First-principles data

We ran harmonic transition-state theory on rev-vdW-DF2 on the reaction MoCp(NO)* → Mo(NO)* + (Cp)* on Mo(321) (remark: this method missed its lab check on barriers; a ligand is bound by another atom than usual; DFT didn't follow the whole path) and found that its log10 of the reverse reaction rate per site in s⁻¹ at unit coverages and 300 °C is 2.4.